bare Co(0001) substrate, ordered monolayer of the alcohol C18H38O (R-OH → RO* + ½ H2, R = octadecyl), packing density 3.81 molecules/nm², 1 per supercell / r2SCAN+rVV10 on rev-vdW-DF2 geometries (remark: not checked against measurements; uncertain by about 0.2 μB) / coating-induced spin moment change of the ferromagnetic slab 0.4 μB per molecule